| crystal | symmetry | system | method | result |
|---|---|---|---|---|
| KIn2ClBr2 | I4/mmm | (110) surface, 9.6 Å film | HSE06 | calculated bandgap 2.62 eV |
| Mg2AgAlSe4 | I-42m | (100) surface, 5.9 Å film | r2SCAN | CBM depth below vacuum 4.28 eV |
| Ru7Ta6 | #166 | - | r2SCAN | mean atomic volume 15.8 A^3/atom |
| Y4LaSe5 (11-20) | #166 | thickness t = 8.1 Å | HSE06 | calculated bandgap 0.00 eV |